| Compound | Space group | Method | Remark | E_f [eV per atom] | expt. |
|---|---|---|---|---|---|
| InBi4Te7 | P-3m1 | r2SCAN+D3(BJ) | - | -0.28 | - |
| GeO | Imm2 | SevenNet-l3i5 (machine-learned potential) | doubtful: it includes the strain energy of another functional's geometry | -1.09 | GeO (phase not stated): formation enthalpy = -1.3214 eV/atom (298 K) |